Calculated properties

- germanium disulfide, ultrathin sheet: vdW-DF-cx conduction band minimum below the vacuum level 3.92 eV
- InGaSSe, ultrathin sheet, +1% biaxial strain in its plane: GGA-PBEsol conduction band minimum below the vacuum level 4.61 eV
- BiSbSeTe2, sheet, -1.5% uniaxial strain along a shortest lattice vector: HSE06@PBE conduction band minimum below the vacuum level 4.07 eV
- tungsten ditelluride, ultrathin sheet, +0.5% biaxial strain in its plane: GGA-PBE conduction band minimum below the vacuum level 3.69 eV